First-principles data

ordered Ge0.25Si0.75 [P-4m2], Pt substitutional on Si, ordered alloy, 4-fold Si-coordinated 1c site, mean host bond length 2.36 Å | r2SCAN with HSE06 band edges (remark: this method missed its lab check) | lowest thermodynamically stable charge state -1 e
CH3* → CH2* + H* on the Si-terminated NiSi2(111) surface | RPBE//rev-vdW-DF2 (remark: not checked against measurements) | reaction energy with each species adsorbed separately 1.15 eV
pair of neutral S and Sc atoms in vacuum, pair energy minus the sum of the isolated-atom energies, lowest state found | scalar-relativistic CCSD(T) (remark: not checked against measurements) | interaction energy at a separation of 1 Å 75.92 eV | interaction energy at a separation of 1.2 Å 31.54 eV | interaction energy at a separation of 1.3 Å 20.22 eV | interaction energy at a separation of 1.5 Å 6.393 eV | interaction energy at a separation of 1.6 Å 2.257 eV | interaction energy at a separation of 1.8 Å -2.483 eV
amorphous In-Zn mixed oxide with a molar In-to-Zn ratio of 1:3, Zn atom (bonded to 4 O at 1.97 to 2.09 Å), undefected host, quenched structure no. 4 | r2SCAN with semicore states (remark: such values missed their lab check; a learned potential made the glass) | ⁶⁷Zn quadrupolar coupling constant C_Q 22.4 MHz
adsorbed H2O on hydroxylated anatase-TiO2(001), 4.7 terminal OH/nm², molecular adsorption, coverage 0.78 nm⁻² | r2SCAN+rVV10 (remark: the real surface's reconstruction is left out) | minimum H-bond length, surface O-H···O (H···acceptor distance) 1.57 Å | maximum adsorption-induced O–H bond length change 0.024 Å
Cl on O's site in amorphous Ga-Zn oxide (Ga:Zn = 5:1), at an O site originally bonded to Ga at 1.87 Å, Ga at 1.93 Å, Ga at 1.95 Å | r2SCAN (remark: a learned potential made the glass; not checked against measurements; one site in one model; includes a lasting rearrangement of the glass) | transition level ε(+/-) measured down from the CBM -0.25 eV
Al8Mo3 [C2/m], vacancy-mediated Al self-diffusion jump, Al(4i) → equivalent Al site, each with nearest neighbor Al at 2.68 Å, jump distance 2.71 Å, fractional displacement (0.26, 0, -0.08), cell angle β = 101° | PBEsol + a wind-force scattering model (remark: the same calculation in r2SCAN missed its lab check; the scattering model may not suit this case; may be far off, as the crystal has few carriers; its sign is often wrong in transition metals) | electromigration wind-force coefficient K, Z*_wind × ρ, with j parallel to the jump vector (negative = force in the direction of electron flow) 4383 μΩ-cm
6-cation-layer free-standing (10-10) slab of hexagonal wurtzite GaN (P63mc), 2×1 supercell, 1 H2O adsorbed on each surface per 33 Å² cell | r2SCAN+rVV10 (remark: not checked against measurements) | average bond length d_avg of surface O coordinated to 3 metal atoms 1.92 Å | average Bader charge on surface O atoms bonded to 3 cations -1.32 e
amorphous In-Ga-Zn oxide (In:Ga:Zn = 1:2:1), Ga atom (bonded to 4 O; to 5 O without the defect; 2.37 Å from the defect) at an O vacancy holding one H (charge -1; as H on metal; the missing O was bonded to 1 In, 2 Ga and 1 Zn; nearest metals Zn at 1.8 Å, In at 2.2 Å, Ga at 2.4 Å, Ga at 3.1 Å and Zn at 3.4 Å) | HSE06 on r2SCAN geometries (remark: such values missed their lab check; a learned potential made the glass; it may ionize in a larger cell; metals trap two of the electrons, and in HSE06 such forms are almost never as stable as charge +1) | nuclear quadrupole coupling constant C_Q of ⁷¹Ga 23.3 MHz
polar orthorhombic O2Zr, Ba substitutional on Zr | DD-RSH-CAM (remark: this charge state isn't settled) | shortest Ba–O separation, defect charge +4 2.46 Å | off-center distance of the Ba dopant, charge state +4 0.41 Å | shortest Ba–O separation, defect charge +1 2.45 Å | off-center distance of the Ba dopant, charge state +1 0.39 Å | shortest Ba–O separation, defect charge -1 2.36 Å | off-center distance of the Ba dopant, charge state -1 0.23 Å
gas-phase abstraction Ru(EtCp)(dmpd) + CH3 → Ru(CH3C(CH2)CHC(CH2)CH2)(EtCp) + CH4, dmpd: 2,4-dimethylpentadienyl | transition-state theory with Eckart tunneling on PBE0-D3(BJ)//ωB97X-D3(BJ) (remark: not checked against measurements) | log10 of the high-pressure-limit rate constant (cm³ molecule⁻¹ s⁻¹) at 100 °C -16.3 | log10 of the high-pressure-limit rate constant (cm³ molecule⁻¹ s⁻¹) at 200 °C -15.8 | log10 of the high-pressure-limit rate constant (cm³ molecule⁻¹ s⁻¹) at 300 °C -15.4 | log10 of the high-pressure-limit rate constant (cm³ molecule⁻¹ s⁻¹) at 400 °C -15.0
Os [P63/mmc], freestanding nanowire (growth direction [10-10], diameter 1.65 nm), periodic cell of 72 atoms, current parallel to the wire, at 300 K | r2SCAN (remark: not checked against measurements; the k-mesh may miscount a channel) | ballistic conductance for a Fermi level shift of -0.2 eV 13.2 G₀ | ballistic conductance for a Fermi level shift of -0.1 eV 13.5 G₀ | ballistic conductance for a Fermi level shift of +0.1 eV 11.5 G₀ | ballistic conductance for a Fermi level shift of +0.2 eV 12.7 G₀
pristine Cu(111), reaction Hf(NMe2)4 → C8H23HfN4* + H* (by C-H scission; Hf(NMe2)4 = tetrakis(dimethylamido)hafnium) at a full inhibitor layer of pivalic acid (bound by tBuCOOH → C5H9O2* + ½ H2; 3.4 per nm²), less one molecule per cell,, 1.48 nm² supercell, gas pressure 10 Pa | transition-state theory on r2SCAN+rVV10 (remark: not checked against measurements; no path to this product was searched; the inhibitors move aside, over an unknown barrier; with estimated vibrations) | decadic logarithm of the reverse reaction rate constant, k in s⁻¹, at 250 °C 0.5
amorphous Al2O3 between Mo(110) electrodes with 6.2 more O per nm², Mo atom (bonded to 3 O at 2.09 to 2.14 Å and 4 Mo at 2.72 to 3.20 Å; in the electrode's outer plane) in a stack | r2SCAN (remark: one small model of the interface; the stack has a lower, rebuilt form) | Bader charge on Mo in the ground state 0.73 e
gas-phase ion-pair formation e⁻ + Ir(Me-amd)(C2H4) → Ir(Me-amd)⁻ (rearranged) + C2H4⁺ + e⁻, Me-amd: N,N'-dimethylacetamidinato | B2GP-PLYP-D3(BJ)//ωB97X-D3(BJ) (remark: not checked against measurements; includes a large, rough spin-orbit shift; spin-contaminated) | thermochemical threshold E_th(0 K) 12.33 eV
SnO2 (P42/mnm) with Sb on 3.12% of the Sn sites (8.6×10²⁰ cm⁻³), periodic array of neutral dopants, at the undoped r2SCAN lattice, no spin-orbit coupling | r2SCAN (remark: not checked against measurements) | ε_F − ε_c for the undoped host with a jellium background at matched electron concentration 1.117 eV
perovskite SrHfO3 with 1 Ga for Hf and 1 Nb for Hf in 8 formula units, lowest arrangement found, stress-free, space group P-1 | r2SCAN+rVV10 (remark: not checked against measurements) | O character of the VBM 0.96 | CBM Nb fraction 0.61 | CBM Hf fraction 0.22 | CBM O fraction 0.14
polar orthorhombic (Pca21) HfO2 with Gd on 6.25% of the cation sites and compensating vacancies on 1.56% of the O sites, (001) film at -1% biaxial strain, one quasi-random Hf30Gd2O63 cell, single domain, axis 1 the long one and 3 along the polarization as counted from fluorite | LDA (remark: not checked against measurements) | piezoelectric tensor element e33 -1.25 C m⁻² | piezoelectric tensor element e31 -0.78 C m⁻² | piezoelectric tensor element e32 -1.38 C m⁻² | piezoelectric tensor element e15 -0.02 C m⁻² | piezoelectric tensor element e24 0.75 C m⁻²
the gas-phase silylation SiHCl3 + SiH4 → SiH3SiCl3 + H2 | transition-state theory with Eckart tunneling on PW6B95-D3(BJ)//ωB97X-D3(BJ) (remark: not checked against measurements) | log10 of the high-pressure-limit rate constant (cm³ molecule⁻¹ s⁻¹) at 100 °C -51.7 | log10 of the high-pressure-limit rate constant (cm³ molecule⁻¹ s⁻¹) at 200 °C -43.7 | log10 of the high-pressure-limit rate constant (cm³ molecule⁻¹ s⁻¹) at 300 °C -38.4 | log10 of the high-pressure-limit rate constant (cm³ molecule⁻¹ s⁻¹) at 400 °C -34.6
Cu ad-cluster of 2 atoms on Al(111), most stable structure located, not reacted with the substrate | RPBE (remark: the same calculation in r2SCAN+rVV10 missed its lab check) | E_b = [n E_adatom/slab − E_cluster/slab − (n − 1) E_slab]/n 0.17 eV | energy required to detach a single atom from the cluster onto the bare surface as an isolated adatom 0.33 eV | formation energy per atom relative to the bulk metal 0.43 eV | per-atom atomisation energy of the adsorbed cluster into gas-phase atoms, leaving the clean slab 2.61 eV
pair of neutral W and Bi atoms in vacuum, lowest-energy spin-unrestricted solution found | scalar-relativistic r2SCAN | difference between the numbers of majority- and minority-spin electrons at 0.5 Å 1 | difference between the numbers of majority- and minority-spin electrons at 0.6 Å 1 | difference between the numbers of majority- and minority-spin electrons at 0.7 Å 1 | difference between the numbers of majority- and minority-spin electrons at 0.8 Å 1 | difference between the numbers of majority- and minority-spin electrons at 0.9 Å 1 | difference between the numbers of majority- and minority-spin electrons at 1 Å 1
sapphire (Al2O3), interstitial C, total spin moment of 0 μB in the +4 charge state and 1 μB in the +3 charge state, with a metastable structure in the +4 charge state | HSE06 (remark: the same atoms are lower as another defect; an unsure charge correction; such energies were too low in their lab check) | classical (Franck-Condon) emission energy for radiative electron capture at charge +4 3.85 eV | vertical valence-band-to-defect transition energy, initial charge +4 4.26 eV
the gas-phase reaction WF6(NHMe2) → WF6 + HNMe2 | a collision-limit estimate on PBE0-D3(BJ) (remark: not checked against measurements) | log10 of an upper bound on the high-pressure rate constant in s⁻¹ at 200 °C 12.4
gaseous Ru(PhEt)(cod), name: (1,5-cyclooctadiene)(ethylbenzene)ruthenium | ωB97M-V//ωB97X-D3(BJ) (remark: not checked against measurements; the ion is at best metastable) | anion vertical electron detachment energy (VEDE) 0.23 eV